First-principles data

formula  space group  functional  result
Ag2HgSiSTe3  Cm  hybrid DFT (HSE06)  volume 30 Å³/atom
Ag2BiAsO6  C2  DFT (r2SCAN)  formation energy -0.8 eV/atom